Relaxed structures from a DFT study of Ni substituting for Ti at the (131) twin boundary in C54 TiSi2

They can include metastable forms and reference structures, such as a clean host or a free molecule. Learned potentials proposed many of the starting structures, and made any amorphous part.

A periodic cell (NiSi96Ti47), relaxed in r2SCAN with the first 24 atoms held:
144
Lattice="6.2638 7.4844 0 -3.5063 7.4844 0 0 0 27.4326" pbc="T T T"
Ti 1.402 2.964 0.413
Si 0.336 5.353 0.404
Si -0.906 8.06 0.448
Si 3.979 8.061 0.448
Ti 2.78 10.448 0.413
Si 1.715 12.837 0.404
Si 0.205 0.773 0.925
Si 1.583 8.257 0.925
Ti -2.142 5.871 0.962
Ti 2.743 5.87 0.962
Si -1.057 3.393 1.124
Si 0.322 10.877 1.124
Si 1.327 4.375 25.55
Ti 0.109 6.912 25.626
Ti 4.994 6.912 25.626
Si 2.706 11.86 25.55
Si -0.995 9.371 25.68
Si 3.89 9.371 25.68
Si -2.344 6.435 25.895
Si 2.541 6.435 25.895
Si 0.037 1.687 26.008
Si 1.417 9.171 26.008
Ti -1.098 4.062 26.09
Ti 0.281 11.545 26.09
Ti 0.249 6.973 2.624
Ti 5.136 6.973 2.624
Si 1.45 4.503 2.734
Si -0.925 9.432 2.667
Si 3.96 9.43 2.667
Si 2.829 11.986 2.73
Ti 0.148 2.377 3.231
Si -0.998 4.832 3.229
Si 3.888 4.832 3.227
Ti 1.527 9.86 3.23
Si -2.198 7.368 3.294
Si 2.687 7.367 3.292
Ti 2.602 3.521 4.986
Si 1.423 5.996 4.964
Si 0.272 8.522 5.007
Si 5.158 8.521 5.009
Ti 3.981 11.002 4.987
Si 2.804 13.476 4.961
Ti -1.021 6.39 5.538
Ti 3.867 6.385 5.533
Si -2.172 8.862 5.506
Si 2.711 8.856 5.503
Si 0.16 3.906 5.57
Si 1.538 11.386 5.566
Si -1.11 2.505 7.216
Ti -3.439 7.511 7.25
Si 0.264 9.989 7.216
Si -2.278 5.04 7.297
Si 2.603 5.048 7.291
Ti 1.439 7.521 7.262
Ti 1.331 2.909 7.833
Si 0.162 5.391 7.8
Ti 2.705 10.383 7.821
Si 1.54 12.872 7.793
Si -1.002 7.913 7.866
Si 3.884 7.903 7.853
Si 0.05 1.548 9.55
Ti -1.11 4.034 9.527
Si -2.271 6.509 9.508
Si 2.604 6.521 9.511
Ti 0.262 11.523 9.523
Si 1.433 9.044 9.579
Si 3.876 9.392 10.043
Si 1.327 4.432 10.116
Si -1.01 9.397 10.08
Si 2.713 11.91 10.118
Ti 0.161 6.913 10.188
Ti 5.05 6.897 10.155
Si 0.063 3.093 11.809
Ti -2.22 8.026 11.823
Ti 2.658 8.055 11.83
Si 1.41 10.555 11.761
Si -1.136 5.55 11.93
Si 3.756 5.604 11.957
Si 5.113 8.517 12.216
Si 1.339 5.821 12.314
Si 2.723 13.29 12.326
Ti 2.501 3.417 12.42
Ti 3.831 10.888 12.403
Si 0.222 8.571 12.52
Si 2.252 9.443 14.05
Si 1.117 1.986 14.078
Ti -0.006 4.513 14.133
Si 3.586 6.965 14.133
Si -1.24 7.105 14.131
Ti 1.333 11.991 14.109
Si 1.162 6.689 14.719
Ti 4.867 9.114 14.699
Si 2.492 14.202 14.678
Si 2.435 4.065 14.873
Si 3.794 11.53 14.854
Ni 0.033 9.15 14.992
Si -1.207 5.569 16.306
Si -0.057 2.972 16.424
Si 3.68 5.542 16.38
Ti -2.395 7.977 16.374
Ti 2.497 7.994 16.397
Si 1.314 10.448 16.481
Ti 1.228 5.103 16.948
Si 3.761 10.144 16.926
Ti 2.608 12.604 16.927
Si 4.944 7.614 17.025
Si -1.144 10.108 17.011
Si 0.055 7.587 17.069
Si -0.048 1.492 18.694
Ti -1.219 3.967 18.699
Si -2.398 6.441 18.719
Si 2.488 6.445 18.736
Si 1.328 8.993 18.675
Ti 0.158 11.448 18.701
Si 0.049 6.11 19.229
Si 4.936 6.111 19.227
Si 1.22 3.583 19.294
Ti -1.113 8.578 19.268
Ti 3.774 8.59 19.25
Si 2.603 11.069 19.284
Si 2.499 4.985 20.934
Si 3.881 12.468 20.933
Ti 1.322 7.454 20.986
Ti 6.208 7.453 20.983
Si 0.155 9.931 21.017
Si 5.044 9.928 21.015
Si 1.225 2.099 21.526
Ti 0.06 4.587 21.55
Si 2.605 9.587 21.514
Ti 1.44 12.071 21.546
Si -1.119 7.061 21.587
Si 3.766 7.066 21.584
Ti 2.5 3.457 23.244
Si 0.153 8.461 23.249
Si 5.039 8.461 23.245
Ti 3.879 10.94 23.244
Si 1.348 5.942 23.279
Si 2.728 13.428 23.276
Si 0.055 3.07 23.841
Si -1.084 5.584 23.777
Si 3.802 5.587 23.773
Si 1.434 10.555 23.837
Ti -2.283 8.083 23.869
Ti 2.602 8.084 23.866

A periodic cell (NiSi96Ti47), relaxed in r2SCAN with the first 24 atoms held:
144
Lattice="6.2638 7.4844 0 -3.5063 7.4844 0 0 0 27.4326" pbc="T T T"
Ti 1.402 2.964 0.413
Si 0.336 5.353 0.404
Si -0.906 8.06 0.448
Si 3.979 8.061 0.448
Ti 2.78 10.448 0.413
Si 1.715 12.837 0.404
Si 0.205 0.773 0.925
Si 1.583 8.257 0.925
Ti -2.142 5.871 0.962
Ti 2.743 5.87 0.962
Si -1.057 3.393 1.124
Si 0.322 10.877 1.124
Si 1.327 4.375 25.55
Ti 0.109 6.912 25.626
Ti 4.994 6.912 25.626
Si 2.706 11.86 25.55
Si -0.995 9.371 25.68
Si 3.89 9.371 25.68
Si -2.344 6.435 25.895
Si 2.541 6.435 25.895
Si 0.037 1.687 26.008
Si 1.417 9.171 26.008
Ti -1.098 4.062 26.09
Ti 0.281 11.545 26.09
Ti 0.245 6.972 2.625
Ti 5.129 6.969 2.619
Si 1.447 4.5 2.732
Si -0.928 9.431 2.667
Si 3.955 9.427 2.663
Si 2.824 11.981 2.727
Ti 0.142 2.373 3.231
Si -1.004 4.829 3.228
Si 3.881 4.828 3.233
Ti 1.521 9.856 3.235
Si -2.205 7.366 3.291
Si 2.683 7.364 3.297
Ti 2.594 3.514 4.994
Si 1.415 5.994 4.968
Si 0.261 8.52 5.015
Si 5.145 8.516 5.002
Ti 3.971 10.995 4.985
Si 2.79 13.468 4.951
Ti -1.031 6.381 5.529
Ti 3.856 6.38 5.543
Si -2.187 8.853 5.502
Si 2.699 8.85 5.511
Si 0.15 3.898 5.561
Si 1.531 11.38 5.571
Si -1.129 2.491 7.198
Ti -3.465 7.494 7.235
Si 0.253 9.983 7.225
Si -2.301 5.026 7.274
Si 2.592 5.04 7.301
Ti 1.424 7.515 7.276
Ti 1.31 2.897 7.846
Si 0.139 5.385 7.786
Ti 2.694 10.373 7.843
Si 1.519 12.859 7.809
Si -1.03 7.909 7.864
Si 3.868 7.899 7.87
Si -2.309 6.482 9.448
Si -0.001 1.522 9.495
Ti -1.134 4.035 9.514
Si 2.594 6.534 9.543
Si 1.415 9.048 9.62
Ti 0.25 11.52 9.557
Si -1.031 9.357 10.023
Si 1.32 4.429 10.102
Ti 0.135 6.901 10.123
Si 3.867 9.376 10.095
Ti 5.024 6.885 10.156
Si 2.689 11.916 10.157
Ni -2.34 7.991 11.406
Si 0.017 3.219 11.779
Ti 2.631 8.08 11.923
Si 1.399 10.517 11.857
Si 3.749 5.603 11.979
Si -1.138 5.653 11.96
Si -0.062 8.445 12.246
Si 1.338 5.836 12.306
Si 5.294 8.506 12.281
Si 2.724 13.348 12.294
Ti 2.442 3.425 12.396
Ti 3.869 10.928 12.362
Si 1.008 1.998 13.992
Ti -0.021 4.535 14.109
Si 2.442 9.603 14.117
Ti 1.356 12.004 14.127
Si -1.205 6.936 14.178
Si 3.64 6.919 14.174
Si 1.196 6.685 14.698
Ti 0.045 9.121 14.691
Ti 4.884 9.096 14.712
Si 2.532 14.186 14.667
Si 3.814 11.55 14.843
Si 2.432 4.088 14.851
Ti -2.369 8 16.314
Si -0.048 2.988 16.413
Si -1.186 5.548 16.362
Si 3.683 5.529 16.389
Ti 2.514 7.998 16.368
Si 1.326 10.478 16.456
Si -1.115 10.134 16.935
Si 3.773 10.139 16.945
Ti 2.625 12.61 16.94
Ti 1.239 5.108 16.976
Si 0.077 7.6 17.021
Si 4.963 7.607 17.02
Si -0.032 1.503 18.675
Ti -1.205 3.978 18.694
Si -2.384 6.462 18.716
Si 2.499 6.454 18.736
Si 1.347 8.983 18.684
Ti 0.162 11.451 18.708
Si 0.061 6.122 19.231
Si 4.95 6.113 19.22
Si 1.229 3.585 19.291
Ti -1.095 8.596 19.258
Ti 3.792 8.591 19.258
Si 2.614 11.078 19.282
Si 2.507 4.99 20.933
Si 3.888 12.477 20.928
Ti 1.33 7.463 20.987
Ti 6.213 7.463 20.977
Si 0.168 9.936 21.017
Si 5.054 9.938 21.01
Si 1.236 2.106 21.518
Ti 0.067 4.593 21.549
Si 2.616 9.592 21.514
Ti 1.448 12.076 21.548
Si -1.112 7.07 21.583
Si 3.775 7.07 21.583
Ti 2.505 3.459 23.247
Si 5.043 8.465 23.245
Ti 3.884 10.947 23.241
Si 1.354 5.947 23.278
Si 0.159 8.463 23.25
Si 2.733 13.434 23.274
Si 0.058 3.073 23.837
Si -1.079 5.59 23.773
Si 3.806 5.589 23.773
Si 1.439 10.558 23.836
Ti -2.279 8.087 23.867
Ti 2.607 8.086 23.866

A periodic cell (NiSi96Ti47), relaxed in r2SCAN with the first 24 atoms held:
144
Lattice="6.2638 7.4844 0 -3.5063 7.4844 0 0 0 27.4326" pbc="T T T"
Ti 1.402 2.964 0.413
Si 0.336 5.353 0.404
Si -0.906 8.06 0.448
Si 3.979 8.061 0.448
Ti 2.78 10.448 0.413
Si 1.715 12.837 0.404
Si 0.205 0.773 0.925
Si 1.583 8.257 0.925
Ti -2.142 5.871 0.962
Ti 2.743 5.87 0.962
Si -1.057 3.393 1.124
Si 0.322 10.877 1.124
Si 1.327 4.375 25.55
Ti 0.109 6.912 25.626
Ti 4.994 6.912 25.626
Si 2.706 11.86 25.55
Si -0.995 9.371 25.68
Si 3.89 9.371 25.68
Si -2.344 6.435 25.895
Si 2.541 6.435 25.895
Si 0.037 1.687 26.008
Si 1.417 9.171 26.008
Ti -1.098 4.062 26.09
Ti 0.281 11.545 26.09
Ti 0.247 6.968 2.629
Ti 5.132 6.97 2.629
Si 1.447 4.496 2.736
Si -0.929 9.426 2.668
Si 3.957 9.427 2.67
Si 2.824 11.982 2.735
Ti 0.142 2.368 3.239
Si -1.005 4.824 3.233
Si 3.882 4.826 3.235
Ti 1.522 9.853 3.239
Si -2.201 7.359 3.3
Si 2.684 7.362 3.301
Ti 2.596 3.507 4.997
Si 1.416 5.98 4.97
Si 0.262 8.509 5.015
Si 5.148 8.513 5.022
Ti 3.974 10.992 4.998
Si 2.796 13.468 4.974
Si -2.184 8.844 5.519
Si 2.698 8.845 5.516
Si 0.152 3.889 5.578
Ti -1.027 6.372 5.551
Ti 3.855 6.374 5.551
Si 1.533 11.373 5.576
Si -1.128 2.493 7.225
Si 0.255 9.966 7.22
Si -2.29 5.02 7.313
Si 2.596 5.017 7.303
Ti -3.457 7.502 7.28
Ti 1.429 7.496 7.277
Si 0.15 5.355 7.809
Si 1.53 12.856 7.815
Ti 1.317 2.873 7.85
Si -1.015 7.895 7.884
Si 3.87 7.902 7.88
Ti 2.684 10.367 7.863
Si -2.294 6.489 9.533
Si 2.602 6.495 9.54
Ti 0.26 11.485 9.536
Si 0.025 1.539 9.613
Ti -1.103 4.019 9.579
Si 1.386 9.029 9.62
Si 1.331 4.406 10.089
Ti 0.154 6.847 10.133
Ti 5.033 6.865 10.146
Si -1.051 9.343 10.053
Si 3.823 9.361 10.067
Si 2.69 11.883 10.162
Si 0.111 3.082 11.893
Ti 2.595 8.039 11.937
Si 1.34 10.532 11.909
Si -1.139 5.608 11.975
Si 3.756 5.614 11.98
Ti -2.284 8.073 11.968
Si 5.048 8.523 12.133
Ni 2.499 3.615 12.211
Si 0.165 8.376 12.167
Si 1.325 5.792 12.28
Si 2.709 13.27 12.268
Ti 3.846 10.918 12.37
Si 1.11 2.213 14.11
Ti -0.032 4.555 14.14
Si 2.469 9.66 14.139
Ti 1.376 12.035 14.136
Si -1.19 6.927 14.195
Si 3.684 6.912 14.17
Si 1.203 6.747 14.594
Ti 4.952 9.136 14.616
Ti 0.039 9.183 14.561
Si 2.579 14.234 14.586
Si 2.435 4.129 14.774
Si 3.827 11.623 14.82
Ti -2.376 8.006 16.342
Ti 2.515 8.01 16.331
Si -0.058 3.002 16.439
Si -1.189 5.562 16.389
Si 3.679 5.561 16.384
Si 1.318 10.474 16.44
Ti 1.243 5.135 16.945
Si -1.121 10.16 16.921
Si 3.768 10.152 16.916
Ti 2.613 12.618 16.926
Si 0.078 7.639 16.985
Si 4.957 7.626 16.991
Si -0.039 1.514 18.66
Ti -1.212 3.985 18.686
Si -2.395 6.466 18.717
Si 2.497 6.468 18.719
Si 1.347 8.995 18.666
Ti 0.167 11.466 18.689
Si 0.058 6.135 19.203
Si 4.939 6.132 19.212
Ti -1.1 8.606 19.23
Ti 3.787 8.604 19.24
Si 1.231 3.599 19.272
Si 2.61 11.083 19.273
Si 2.506 4.999 20.919
Si 3.885 12.484 20.922
Ti 1.328 7.471 20.972
Ti 6.21 7.471 20.971
Si 0.162 9.944 21.001
Si 5.049 9.946 21.003
Si 1.232 2.115 21.505
Ti 0.066 4.603 21.536
Si 2.612 9.6 21.505
Ti 1.445 12.084 21.537
Si -1.114 7.081 21.569
Si 3.772 7.077 21.575
Ti 2.504 3.464 23.236
Si 0.158 8.469 23.24
Si 5.043 8.469 23.24
Ti 3.883 10.947 23.238
Si 1.352 5.953 23.268
Si 2.731 13.434 23.27
Si 0.059 3.076 23.833
Si -1.08 5.592 23.768
Si 3.805 5.593 23.768
Si 1.437 10.561 23.832
Ti -2.279 8.089 23.864
Ti 2.606 8.089 23.862

A periodic cell (NiSi96Ti47), relaxed in r2SCAN with the first 24 atoms held:
144
Lattice="6.2638 7.4844 0 -3.5063 7.4844 0 0 0 27.4326" pbc="T T T"
Ti 1.402 2.964 0.413
Si 0.336 5.353 0.404
Si -0.906 8.06 0.448
Si 3.979 8.061 0.448
Ti 2.78 10.448 0.413
Si 1.715 12.837 0.404
Si 0.205 0.773 0.925
Si 1.583 8.257 0.925
Ti -2.142 5.871 0.962
Ti 2.743 5.87 0.962
Si -1.057 3.393 1.124
Si 0.322 10.877 1.124
Si 1.327 4.375 25.55
Ti 0.109 6.912 25.626
Ti 4.994 6.912 25.626
Si 2.706 11.86 25.55
Si -0.995 9.371 25.68
Si 3.89 9.371 25.68
Si -2.344 6.435 25.895
Si 2.541 6.435 25.895
Si 0.037 1.687 26.008
Si 1.417 9.171 26.008
Ti -1.098 4.062 26.09
Ti 0.281 11.545 26.09
Ti 0.266 6.976 2.628
Ti 5.151 6.975 2.624
Si 1.465 4.503 2.736
Si -0.911 9.433 2.669
Si 3.974 9.432 2.668
Si 2.845 11.986 2.733
Ti 0.163 2.378 3.227
Si -0.98 4.836 3.225
Si 3.905 4.835 3.223
Ti 1.542 9.862 3.225
Si -2.181 7.37 3.288
Si 2.704 7.37 3.288
Ti 2.633 3.526 4.987
Si 1.456 5.999 4.959
Si 0.303 8.524 5.004
Si 5.189 8.524 5.007
Ti 4.012 11.009 4.99
Si 2.835 13.485 4.961
Ti -0.986 6.394 5.531
Ti 3.898 6.391 5.528
Si -2.139 8.868 5.5
Si 2.744 8.863 5.496
Si 0.193 3.913 5.564
Si 1.571 11.396 5.56
Si -1.061 2.51 7.208
Si 0.316 9.995 7.212
Si -2.235 5.058 7.298
Si 2.651 5.057 7.291
Ti -3.392 7.521 7.252
Ti 1.491 7.527 7.258
Ti 1.38 2.914 7.821
Si 0.21 5.403 7.79
Si -0.953 7.917 7.849
Si 3.933 7.906 7.846
Ti 2.761 10.395 7.805
Si 1.583 12.884 7.782
Si 0.111 1.551 9.534
Ti -1.061 4.058 9.511
Si -2.215 6.54 9.522
Si 2.672 6.529 9.523
Ti 0.326 11.541 9.519
Si 1.492 9.065 9.554
Si 3.939 9.414 10.027
Si 1.391 4.442 10.113
Si -0.952 9.419 10.057
Si 2.774 11.946 10.107
Ti 0.231 6.928 10.178
Ti 5.103 6.907 10.195
Si 1.499 10.568 11.695
Si 0.105 3.164 11.769
Ti -2.107 8.069 11.841
Ti 2.791 8.061 11.823
Si -1.083 5.598 11.937
Si 3.81 5.574 11.979
Si 5.24 8.6 12.232
Si 1.391 5.815 12.345
Si 0.357 8.56 12.322
Ti 3.919 10.898 12.342
Si 2.785 13.307 12.331
Ti 2.527 3.395 12.398
Si 0.899 2.041 14.036
Si 2.251 9.489 14.018
Ti -0.085 4.5 14.111
Si -1.344 6.867 14.133
Si 3.487 6.972 14.135
Ni 1.192 12.203 14.182
Si 1.062 6.671 14.729
Ti 4.744 9.084 14.708
Si 2.428 14.169 14.661
Ti -0.142 9.053 14.763
Si 3.655 11.554 14.825
Si 2.389 4.026 14.867
Si -1.274 5.498 16.345
Ti -2.459 7.97 16.339
Si -0.149 2.967 16.418
Si 3.619 5.532 16.419
Ti 2.428 7.978 16.365
Si 1.226 10.398 16.533
Ti 1.188 5.092 16.941
Si 3.673 10.139 16.912
Si -0.014 7.567 17.042
Si 4.882 7.588 17.007
Si -1.21 10.127 16.953
Ti 2.544 12.57 16.965
Si -0.096 1.491 18.673
Ti -1.284 3.953 18.685
Si -2.445 6.435 18.716
Si 2.439 6.433 18.734
Si 1.279 8.967 18.685
Ti 0.102 11.436 18.71
Si 0.005 6.092 19.234
Si 4.893 6.1 19.232
Si 1.163 3.573 19.3
Ti -1.165 8.569 19.267
Ti 3.73 8.575 19.259
Si 2.549 11.059 19.289
Si 2.461 4.981 20.932
Si 3.844 12.463 20.927
Ti 1.287 7.445 20.985
Ti 6.173 7.452 20.975
Si 0.125 9.917 21.015
Si 5.006 9.924 21.009
Si 1.195 2.099 21.522
Si 2.573 9.576 21.528
Ti 1.405 12.063 21.55
Ti 0.024 4.579 21.557
Si -1.152 7.057 21.59
Si 3.736 7.057 21.588
Ti 2.482 3.454 23.244
Si 0.137 8.455 23.25
Si 5.022 8.457 23.246
Ti 3.862 10.939 23.241
Si 1.329 5.937 23.281
Si 2.708 13.425 23.273
Si 0.038 3.068 23.841
Si -1.1 5.587 23.777
Si 3.787 5.586 23.774
Si 1.418 10.553 23.84
Ti -2.299 8.081 23.87
Ti 2.587 8.081 23.869

A periodic cell (NiSi96Ti47), relaxed in r2SCAN with the first 24 atoms held:
144
Lattice="6.2638 7.4844 0 -3.5063 7.4844 0 0 0 27.4326" pbc="T T T"
Ti 1.402 2.964 0.413
Si 0.336 5.353 0.404
Si -0.906 8.06 0.448
Si 3.979 8.061 0.448
Ti 2.78 10.448 0.413
Si 1.715 12.837 0.404
Si 0.205 0.773 0.925
Si 1.583 8.257 0.925
Ti -2.142 5.871 0.962
Ti 2.743 5.87 0.962
Si -1.057 3.393 1.124
Si 0.322 10.877 1.124
Si 1.327 4.375 25.55
Ti 0.109 6.912 25.626
Ti 4.994 6.912 25.626
Si 2.706 11.86 25.55
Si -0.995 9.371 25.68
Si 3.89 9.371 25.68
Si -2.344 6.435 25.895
Si 2.541 6.435 25.895
Si 0.037 1.687 26.008
Si 1.417 9.171 26.008
Ti -1.098 4.062 26.09
Ti 0.281 11.545 26.09
Ti 0.245 6.974 2.623
Ti 5.13 6.974 2.624
Si 1.447 4.502 2.732
Si -0.928 9.432 2.667
Si 3.957 9.433 2.668
Si 2.826 11.987 2.732
Ti 0.144 2.376 3.233
Si -1.003 4.832 3.23
Si 3.882 4.832 3.229
Ti 1.522 9.861 3.234
Si -2.202 7.369 3.295
Si 2.682 7.369 3.294
Ti 2.594 3.52 4.989
Si 1.417 5.996 4.966
Si 0.262 8.525 5.012
Si 5.147 8.526 5.014
Ti 3.972 11.005 4.992
Si 2.795 13.481 4.967
Ti -1.027 6.386 5.537
Ti 3.857 6.387 5.537
Si -2.185 8.859 5.505
Si 2.7 8.858 5.505
Si 0.152 3.906 5.569
Si 1.53 11.39 5.569
Si -1.126 2.507 7.214
Si 0.251 9.989 7.211
Si -2.293 5.045 7.297
Si 2.592 5.043 7.296
Ti -3.455 7.519 7.267
Ti 1.43 7.519 7.267
Ti 1.313 2.903 7.833
Si 0.144 5.387 7.799
Ti 2.691 10.388 7.829
Si 1.525 12.873 7.8
Si -1.014 7.913 7.864
Si 3.87 7.912 7.866
Ti -1.125 4.048 9.545
Si -2.286 6.525 9.529
Si 2.601 6.52 9.531
Ti 0.253 11.523 9.528
Si 0.021 1.554 9.556
Si 1.401 9.034 9.552
Si 1.324 4.429 10.12
Ti 0.155 6.896 10.142
Ti 5.035 6.898 10.15
Si -1.053 9.391 10.06
Si 3.832 9.401 10.057
Si 2.697 11.92 10.13
Si 1.435 10.613 11.834
Si 0.06 3.127 11.85
Ti -2.238 8.077 11.942
Ti 2.65 8.073 11.909
Si -1.128 5.63 11.966
Si 3.746 5.616 11.961
Si 0.221 8.565 12.166
Si 5.082 8.562 12.159
Ti 2.482 3.457 12.35
Si 1.338 5.825 12.303
Si 2.701 13.287 12.289
Ti 3.854 10.931 12.389
Si 1.036 2.141 14.084
Ti -0.039 4.538 14.13
Si -1.26 6.91 14.149
Si 2.402 9.62 14.124
Ti 1.348 12.016 14.141
Si 3.678 6.905 14.166
Si 1.137 6.713 14.671
Ti -0.016 9.098 14.66
Ti 4.881 9.104 14.673
Si 2.607 14.265 14.682
Si 3.79 11.6 14.835
Si 2.413 4.038 14.853
Ti 2.507 7.997 16.325
Si -0.127 3.025 16.437
Si -1.218 5.516 16.409
Si 3.666 5.546 16.355
Si 1.28 10.457 16.436
Ni -2.372 7.983 16.681
Ti 1.204 5.096 16.948
Si -1.174 10.077 16.922
Si 3.744 10.13 16.946
Si 0.033 7.598 17.027
Si 4.998 7.597 17.005
Ti 2.597 12.595 16.96
Si -0.025 1.496 18.721
Ti -1.216 3.955 18.711
Si 2.494 6.447 18.715
Si 1.343 8.978 18.66
Ti 0.158 11.445 18.68
Si -2.393 6.427 18.764
Si 0.049 6.121 19.204
Si 4.94 6.123 19.199
Ti 3.806 8.589 19.226
Si 1.231 3.58 19.279
Ti -1.085 8.573 19.276
Si 2.598 11.069 19.293
Si 2.506 4.993 20.919
Si 3.884 12.464 20.937
Ti 6.215 7.447 20.987
Ti 1.324 7.458 20.968
Si 0.169 9.937 21.01
Si 5.051 9.919 21.016
Si 1.238 2.095 21.521
Ti 0.067 4.581 21.547
Si 2.616 9.583 21.511
Ti 1.444 12.074 21.545
Si -1.109 7.061 21.589
Si 3.771 7.069 21.579
Ti 2.504 3.46 23.237
Si 0.16 8.46 23.247
Si 5.043 8.457 23.248
Ti 3.884 10.94 23.239
Si 1.353 5.946 23.269
Si 2.732 13.426 23.278
Si 0.06 3.069 23.839
Si -1.079 5.582 23.776
Si 3.805 5.589 23.771
Si 1.438 10.557 23.836
Ti -2.278 8.082 23.866
Ti 2.605 8.084 23.864

A periodic cell (NiSi96Ti47), relaxed in r2SCAN with the first 24 atoms held:
144
Lattice="6.2638 7.4844 0 -3.5063 7.4844 0 0 0 27.4326" pbc="T T T"
Ti 1.402 2.964 0.413
Si 0.336 5.353 0.404
Si -0.906 8.06 0.448
Si 3.979 8.061 0.448
Ti 2.78 10.448 0.413
Si 1.715 12.837 0.404
Si 0.205 0.773 0.925
Si 1.583 8.257 0.925
Ti -2.142 5.871 0.962
Ti 2.743 5.87 0.962
Si -1.057 3.393 1.124
Si 0.322 10.877 1.124
Si 1.327 4.375 25.55
Ti 0.109 6.912 25.626
Ti 4.994 6.912 25.626
Si 2.706 11.86 25.55
Si -0.995 9.371 25.68
Si 3.89 9.371 25.68
Si -2.344 6.435 25.895
Si 2.541 6.435 25.895
Si 0.037 1.687 26.008
Si 1.417 9.171 26.008
Ti -1.098 4.062 26.09
Ti 0.281 11.545 26.09
Ti 0.242 6.973 2.626
Ti 5.126 6.973 2.624
Si 1.443 4.501 2.734
Si -0.932 9.431 2.667
Si 3.952 9.432 2.668
Si 2.821 11.986 2.734
Ti 0.138 2.374 3.237
Si -1.008 4.83 3.232
Si 3.877 4.83 3.235
Ti 1.517 9.859 3.24
Si -2.208 7.367 3.298
Si 2.678 7.368 3.3
Ti 2.586 3.516 4.995
Si 1.408 5.992 4.971
Si 0.255 8.519 5.018
Si 5.137 8.52 5.016
Ti 3.963 11.001 4.992
Si 2.784 13.475 4.969
Ti -1.038 6.38 5.54
Ti 3.847 6.382 5.55
Si -2.195 8.851 5.508
Si 2.69 8.855 5.518
Si 0.142 3.9 5.572
Si 1.522 11.386 5.582
Si -1.145 2.497 7.218
Si 0.241 9.982 7.222
Si -2.309 5.04 7.302
Si 2.579 5.037 7.309
Ti -3.472 7.513 7.271
Ti 1.417 7.511 7.276
Ti 1.296 2.893 7.834
Si 0.128 5.377 7.796
Si 1.51 12.866 7.818
Si -1.031 7.901 7.867
Si 3.856 7.908 7.885
Ti 2.679 10.384 7.856
Ti -1.151 4.03 9.532
Si -2.312 6.505 9.536
Si 2.582 6.509 9.542
Si 0.002 1.541 9.562
Si 1.388 9.023 9.574
Ti 0.24 11.512 9.554
Si 1.295 4.398 10.102
Ti 0.124 6.885 10.136
Si -1.075 9.383 10.051
Si 3.816 9.384 10.093
Ti 5.017 6.892 10.176
Si 2.683 11.903 10.154
Si 0.029 3.119 11.871
Ti -2.277 8.078 11.903
Si 1.419 10.586 11.897
Si -1.155 5.64 11.986
Si 3.74 5.609 11.989
Ti 2.605 8.051 11.959
Si 1.308 5.779 12.202
Si 0.165 8.528 12.151
Si 5.062 8.544 12.215
Si 2.7 13.3 12.318
Ti 2.459 3.438 12.374
Ti 3.848 10.931 12.412
Ti -0.009 4.599 14.134
Si 1.027 2.187 14.159
Si -1.205 6.944 14.21
Si 3.699 6.925 14.214
Si 2.443 9.665 14.174
Ti 1.33 12.035 14.182
Si 1.228 6.957 14.324
Ti 4.902 9.134 14.715
Ti 0.002 9.196 14.666
Si 2.582 14.222 14.674
Si 2.4 4.149 14.857
Si 3.835 11.626 14.873
Ti 2.525 8.018 16.318
Si -1.082 5.552 16.403
Si 3.668 5.58 16.408
Ti -2.334 8.042 16.371
Si -0.045 3.056 16.483
Si 1.327 10.513 16.466
Si 3.778 10.173 16.942
Si 4.983 7.624 17.027
Si 0.089 7.712 16.98
Si -1.085 10.152 16.968
Ti 2.64 12.625 16.96
Ni 1.293 5.026 17.091
Si -0.016 1.532 18.672
Ti -1.196 3.966 18.72
Si 2.497 6.428 18.698
Si -2.372 6.461 18.729
Si 1.365 8.992 18.694
Ti 0.189 11.47 18.725
Si 4.952 6.143 19.207
Ti -1.077 8.592 19.244
Ti 3.8 8.6 19.229
Si 1.251 3.573 19.322
Si 0.042 6.115 19.251
Si 2.628 11.089 19.28
Si 2.514 5.009 20.914
Ti 1.337 7.456 20.944
Si 3.895 12.477 20.935
Ti 6.224 7.458 20.988
Si 0.17 9.936 21.019
Si 5.055 9.929 21.015
Si 1.245 2.1 21.515
Ti 0.078 4.588 21.546
Si 2.623 9.588 21.512
Ti 1.45 12.085 21.53
Si -1.097 7.07 21.582
Si 3.78 7.075 21.573
Ti 2.509 3.459 23.239
Si 0.164 8.462 23.247
Si 5.048 8.461 23.249
Ti 3.888 10.941 23.238
Si 1.353 5.95 23.273
Si 2.737 13.426 23.276
Si 0.064 3.071 23.836
Si -1.077 5.587 23.772
Si 3.807 5.592 23.766
Si 1.441 10.56 23.833
Ti -2.273 8.085 23.861
Ti 2.611 8.084 23.863
